| formula | space group | case | method | CQ(¹¹B) [MHz] | net spin within the atom's Voronoi cell [electrons] |
|---|---|---|---|---|---|
| h-BN | P63/mmc | C on N's site next to O on N's site, at the measured lattice, charge +1, spin 1/2, about Cs symmetry, nucleus: B with 1 N at 1.40 Å, 1 C at 1.49 Å and 1 O at 1.49 Å, 1.49 Å from the atom with the most spin | r²SCAN on HSE06 geometries | -4.02 | 0.051 |